Calculated properties

With r²SCAN, we obtain for orthorhombic lanthanum cerium iron germanide LaCe₂Fe₃Ge₉ [Fmm2] an average nearest-neighbor distance around La (CN = 17) of 3.287 Å.